trigonal Cu$_3$CsO$_2$ (space group P$\bar{3}$m1, #164) / r²SCAN+rVV10 / shear modulus: 12 GPa / Young's modulus: 31 GPa
cubic PtMg$_3$ (space group Pm$\bar{3}$m, #221) / r²SCAN / shear modulus: 40 GPa / Young's modulus: 103 GPa
hexagonal Ti$_3$InN$_2$ (space group P6$_3$/mmc, #194) / r²SCAN / shear modulus: 119 GPa / Young's modulus: 292 GPa
rhombohedral Rh$_4$Sb$_3$Te$_5$ (space group R3, #146) / r²SCAN+rVV10 / shear modulus: 68 GPa / Young's modulus: 170 GPa